Ca2GeO4 (space group Fddd) by PBEsol0 → shear modulus (Hill average) 47.04 GPa, Young's modulus (Hill average) 122.8 GPa, Poisson's ratio (Hill average) 0.305, longitudinal speed of sound in a polycrystal 6.658 km/s, transverse speed of sound in a polycrystal 3.527 km/s, elastic Debye temperature 491.7 K
SrRhO6I (space group P312) by MACE-MPA-0 (machine-learned potential) → shear modulus (Hill average) 36.07 GPa, Young's modulus (Hill average) 93.83 GPa, elastic constant C11 159.2 GPa, elastic constant C12 67.90 GPa, elastic constant C13 41.66 GPa, elastic constant C33 107.7 GPa
Au5Cu4 (space group I4/mmm) by SevenNet-0 (machine-learned potential) → shear modulus (Hill average) 19.59 GPa, Young's modulus (Hill average) 56.16 GPa, elastic constant C11 159.1 GPa, elastic constant C12 130.3 GPa, elastic constant C13 134.5 GPa, elastic constant C33 150.9 GPa
BaGeP2 (space group I-42d) by SOGGA11 → shear modulus (Hill average) 22.62 GPa, Young's modulus (Hill average) 57.97 GPa, elastic constant C11 97.96 GPa, elastic constant C12 44.39 GPa, elastic constant C13 23.47 GPa, elastic constant C33 50.33 GPa
Nb11Mo (space group Cmmm) by PET-OMAD-S (machine-learned potential) → shear modulus (Hill average) 27.87 GPa, Young's modulus (Hill average) 78.88 GPa, Poisson's ratio (Hill average) 0.415, longitudinal speed of sound in a polycrystal 4.639 km/s, transverse speed of sound in a polycrystal 1.767 km/s, elastic Debye temperature 230.6 K
β-cristobalite silicon(IV) oxide (space group I-42d) by MACE-MPA-0 (machine-learned potential) → shear modulus (Hill average) 30.13 GPa, Young's modulus (Hill average) 64.40 GPa, elastic constant C11 89.44 GPa, elastic constant C12 -40.70 GPa, elastic constant C13 14.06 GPa, elastic constant C33 86.52 GPa; vs lab value: SiO2 (amorphous): Young's modulus = 70 GPa (bulk); SiO2 (amorphous, fused silica): shear modulus = 31.2 GPa (listed as c44 of the isotropic solid)
Cs2MgBrCl3 (space group Immm) by MACE-MPA-0+D3(BJ) (machine-learned potential) → shear modulus (Hill average) 8.90 GPa, Young's modulus (Hill average) 23.38 GPa, highest zone-centre vibration of the computed cell 256.6 cm⁻¹, energy of mixing from Cs2MgCl4 and Cs2MgBr4 in the I4/mmm structure 15.49 meV/atom, Poisson's ratio (Hill average) 0.313, longitudinal speed of sound in a polycrystal 3.093 km/s
AlGa2Si3P3 (space group Cm) by PET-OMat-S (machine-learned potential) → shear modulus (Hill average) 52.31 GPa, Young's modulus (Hill average) 129.0 GPa, highest zone-centre vibration of the computed cell 486.6 cm⁻¹, energy of mixing from AlSiP and GaSiP in the R3m structure 0.403 meV/atom, Poisson's ratio (Hill average) 0.233, Vickers hardness (empirical estimate) 7.898 GPa
ZnCd3STe3 (space group R3m) by Stillinger-Weber (force field) → shear modulus (Hill average) 22.87 GPa, Young's modulus (Hill average) 59.47 GPa, highest zone-centre vibration of the computed cell 382.2 cm⁻¹, energy of mixing from Cd4STe3 and Zn4STe3 in the P-43m structure 9.205 meV/atom, Poisson's ratio (Hill average) 0.300, longitudinal speed of sound in a polycrystal 3.766 km/s
TaNbGe4 (space group C2/m) by PET-OMat-S (machine-learned potential) → shear modulus (Hill average) 85.40 GPa, Young's modulus (Hill average) 210.7 GPa, Poisson's ratio (Hill average) 0.234, longitudinal speed of sound in a polycrystal 5.107 km/s, transverse speed of sound in a polycrystal 3.011 km/s, elastic Debye temperature 389.6 K
TiPt2Cu (space group I4/mmm) by EAM (force field) → shear modulus (Hill average) 58.80 GPa, Young's modulus (Hill average) 161.2 GPa, elastic constant C11 244.9 GPa, elastic constant C12 184.4 GPa, elastic constant C13 186.4 GPa, elastic constant C33 264.6 GPa
V2OH2F2 (space group C2/c) by PET-OMat-S (machine-learned potential) → shear modulus (Hill average) 32.09 GPa, Young's modulus (Hill average) 81.39 GPa, highest zone-centre vibration of the computed cell 1633 cm⁻¹, Poisson's ratio (Hill average) 0.268, longitudinal speed of sound in a polycrystal 5.635 km/s, transverse speed of sound in a polycrystal 3.172 km/s
MgPt3O8 (space group R-3m) by LDA → shear modulus (Hill average) 42.33 GPa, Young's modulus (Hill average) 108.0 GPa, elastic constant C11 311.4 GPa, elastic constant C12 92.95 GPa, elastic constant C13 31.03 GPa, elastic constant C33 53.64 GPa
LaYNi2O5 (space group Pm) by r²SCAN → shear modulus (Hill average) 61.85 GPa, Young's modulus (Hill average) 163.5 GPa, energy of mixing from La2Ni2O5 and Y2Ni2O5 in the P42/m structure 12.67 meV/atom, Poisson's ratio (Hill average) 0.322, longitudinal speed of sound in a polycrystal 6.069 km/s, transverse speed of sound in a polycrystal 3.112 km/s
PtAg8 (space group I4/mmm) by PET-OMat-S (machine-learned potential) → shear modulus (Hill average) 26.98 GPa, Young's modulus (Hill average) 73.99 GPa, elastic constant C11 143.9 GPa, elastic constant C12 59.36 GPa, elastic constant C13 83.98 GPa, elastic constant C33 117.2 GPa
Co4PtNi8 (space group C2/m) by EAM (force field) → shear modulus (Hill average) 73.54 GPa, Young's modulus (Hill average) 195.0 GPa, Poisson's ratio (Hill average) 0.326, longitudinal speed of sound in a polycrystal 5.252 km/s, transverse speed of sound in a polycrystal 2.668 km/s, elastic Debye temperature 398.7 K
Li2Cd2In2Te5Se (space group P1) by HSE06 → shear modulus (Hill average) 13.33 GPa, Young's modulus (Hill average) 34.77 GPa, energy of mixing from LiCdInSe3 and LiCdInTe3 in the Cm structure -3.071 meV/atom, Poisson's ratio (Hill average) 0.304, longitudinal speed of sound in a polycrystal 3.070 km/s, transverse speed of sound in a polycrystal 1.628 km/s
La4Y3AlO12 (space group P-1) by MACE-MPA-0 (machine-learned potential) → shear modulus (Hill average) 60.08 GPa, Young's modulus (Hill average) 157.3 GPa, highest zone-centre vibration of the computed cell 621.2 cm⁻¹, energy of mixing from LaYO3 and LaAlO3 in the Pnma structure 60.21 meV/atom, Poisson's ratio (Hill average) 0.309, longitudinal speed of sound in a polycrystal 6.041 km/s
Sc3Ir2Cu (space group P4/mmm) by PET-OMAD-S (machine-learned potential) → shear modulus (Hill average) 61.77 GPa, Young's modulus (Hill average) 159.8 GPa, elastic constant C11 198.0 GPa, elastic constant C12 94.96 GPa, elastic constant C13 97.65 GPa, elastic constant C33 182.7 GPa
K2FeNiCl6 (space group C2) by SevenNet-0 (machine-learned potential) → shear modulus (Hill average) 2.89 GPa, Young's modulus (Hill average) 7.80 GPa, highest zone-centre vibration of the computed cell 333.0 cm⁻¹, Poisson's ratio (Hill average) 0.350, longitudinal speed of sound in a polycrystal 2.319 km/s, transverse speed of sound in a polycrystal 1.113 km/s
Sn2Ge3Se2Te3 (space group R3m) by PBEsol → shear modulus (Hill average) 17.69 GPa, Young's modulus (Hill average) 46.81 GPa, elastic constant C11 95.73 GPa, elastic constant C12 22.23 GPa, elastic constant C13 29.19 GPa
coldwellite (Pd3Ag2S) by PET-OMAD-S (machine-learned potential) → shear modulus (Hill average) 31.11 GPa, Young's modulus (Hill average) 86.41 GPa, elastic constant C11 155.6 GPa, elastic constant C12 116.2 GPa, elastic constant C44 42.30 GPa, Poisson's ratio (Hill average) 0.389
Al2B3P4As (space group R3m) by MACE-MPA-0 (machine-learned potential) → shear modulus (Hill average) 49.42 GPa, Young's modulus (Hill average) 127.6 GPa, elastic constant C11 161.3 GPa, elastic constant C12 59.68 GPa, elastic constant C13 62.07 GPa, elastic constant C33 239.1 GPa
Mn4Ir2Co4NiPdGa4 (space group I-42m) by MACE-MPA-0 (machine-learned potential) → shear modulus (Hill average) 69.39 GPa, Young's modulus (Hill average) 184.5 GPa, highest zone-centre vibration of the computed cell 251.0 cm⁻¹, energy of mixing from Mn2IrCo2NiGa2 and Mn2IrCo2PdGa2 in the P-4m2 structure -0.878 meV/atom, Poisson's ratio (Hill average) 0.330, longitudinal speed of sound in a polycrystal 5.155 km/s
In3Ga3As2Sb4 (space group Cm) by SevenNet-l3i5 (machine-learned potential) → shear modulus (Hill average) 16.90 GPa, Young's modulus (Hill average) 44.42 GPa, Poisson's ratio (Hill average) 0.314, Vickers hardness (empirical estimate) 2.552 GPa
Ca3La6BC2Sn3 (space group C2/m) by PET-OMAD-S (machine-learned potential) → shear modulus (Hill average) 25.56 GPa, Young's modulus (Hill average) 65.87 GPa, highest zone-centre vibration of the computed cell 370.5 cm⁻¹, energy of mixing from CaLa2CSn and CaLa2BSn in the P4/mmm structure 1.539 meV/atom, Poisson's ratio (Hill average) 0.288, longitudinal speed of sound in a polycrystal 3.937 km/s
MnZnCr3AlSe8 (space group R3m) by MACE-MPA-0 (machine-learned potential) → shear modulus (Hill average) 26.38 GPa, Young's modulus (Hill average) 69.81 GPa, highest zone-centre vibration of the computed cell 301.5 cm⁻¹, energy of mixing from Mn2Cr3AlSe8 and Zn2Cr3AlSe8 in the R-3m structure 4.519 meV/atom, Poisson's ratio (Hill average) 0.323, longitudinal speed of sound in a polycrystal 4.429 km/s
Ga6P5As (space group C2) by GFN1-xTB (tight binding) → shear modulus (Hill average) 37.28 GPa, Young's modulus (Hill average) 94.38 GPa, Poisson's ratio (Hill average) 0.266, Vickers hardness (empirical estimate) 5.629 GPa, longitudinal speed of sound in a polycrystal 5.442 km/s, transverse speed of sound in a polycrystal 3.073 km/s
YbPt3 (space group Pm-3m) by PET-OMat-S (machine-learned potential) → shear modulus (Hill average) 70.51 GPa, Young's modulus (Hill average) 186.5 GPa, elastic constant C11 240.4 GPa, elastic constant C12 142.6 GPa, elastic constant C44 90.10 GPa, Poisson's ratio (Hill average) 0.323
LiCuGa2Se4 (space group I-42m) by PET-MAD-S 1.6 (machine-learned potential) → shear modulus (Hill average) 24.40 GPa, Young's modulus (Hill average) 63.27 GPa, elastic constant C11 71.81 GPa, elastic constant C12 44.17 GPa, elastic constant C13 40.10 GPa, elastic constant C33 73.93 GPa
Zr6GeBi2 (space group P-62m) by PET-OMat-S (machine-learned potential) → shear modulus (Hill average) 45.36 GPa, Young's modulus (Hill average) 118.2 GPa, elastic constant C11 168.3 GPa, elastic constant C12 77.01 GPa, elastic constant C13 74.30 GPa, elastic constant C33 124.5 GPa
Fe2PtPdNi2 (space group P4/mmm) by PET-OMat-S (machine-learned potential) → shear modulus (Hill average) 75.94 GPa, Young's modulus (Hill average) 196.6 GPa, elastic constant C11 291.8 GPa, elastic constant C12 65.39 GPa, elastic constant C13 125.3 GPa, elastic constant C33 216.7 GPa